AlInP2 (Pmn21), (100) slab, d_slab = 4.0 Å by r2SCAN meta-GGA -> electron affinity 3.6 eV
InBP2 (P3m1), (11-20) slab, d_slab = 7.3 Å by GGA-PBE -> electron affinity 4.2 eV